Computed values

Compound	Theory	Remark	ΔE of dissociation at 0 K [eV]
gas-phase dissociation GaMe(SH)⁻ → Ga(SH) + CH3⁻	ωB97M-V//ωB97X-D3(BJ)	not checked against measurements	2.75